DFT results

We ran ωB97M(2)//PBE0-D3(BJ) on the gas-phase reaction SiEt4 + H2S → SiEt3(SH) + C2H6 (remark: not checked against measurements; the barrier from the reactants' complex may be much higher) and found that its activation enthalpy at 298 K (one step, from separated reactants) is 212.4 kJ/mol.